Computed values

With HSE06, we obtain for Ge3H12AlN (R3m) (remark: doubtful) a me* of 1.18 m0.

Calculations on InGaSe3 (P63/mmc) with MACE-MPA-0 (machine-learned potential) yield an average volume per atom of 25.6 Å^3/atom.

Calculations on tetragonal CsAuSe2 (P4/mbm) (at 0.5 GPa) with HSE12 yield a calculated band gap of 2.08 eV.

With PBEsol, we obtain for trigonal SnZn5Se5Te (P3m1) an average DOS within approximately ±0.4 eV of the Fermi level of 0.158 states/eV per atom.

With r2SCAN, we obtain for orthorhombic GaAlBi2 (Pmm2) (-3% biaxial strain in the (001) plane) a lattice parameter a of 4.374 Å, a unit-cell parameter b of 4.374 Å, a c lattice constant of 19.52 Å, a crystal density of 6.868 g cm⁻³, a nearest-neighbor distance averaged over all atoms of 2.724 Å and a shortest bond length from Ga to its first coordination sphere of 2.721 Å.

With PBEsol, we obtain for tetragonal MnPdP (P4/nmm) (on the lattice of MnNiP) a net magnetic moment μ of 0.63 μ_B/atom.

With r2SCAN, we obtain for monoclinic MgZnO2 (C2/m) (at 16 GPa) (remark: doubtful: the pseudopotential, basis or grid may have caused an error) a me* of 0.32 m0.

With r2SCAN, we obtain for TiNbGa2As2 (P4mm) (on the lattice of TiNbSi2As2) a nearest-neighbor distance averaged over all atoms of 2.546 Å and an average distance from the Ga site to its 8 nearest neighbors of 2.619 Å.